- lanthanum nickel germanide (LaNi2Ge3) (I4/mmm): r²SCAN principal EFG component V_zz at the La site 2.47 ×10²¹ V/m², electric field gradient asymmetry η at the lanthanum nucleus 0.00, unsigned quadrupole coupling constant (QCC) of La 12.3 MHz, highest La NQR frequency 2.64 MHz
- lithium manganese iridium hydride (LiMnIrH6) (F-43m): r²SCAN magnetic moment 0.0 μ_B/atom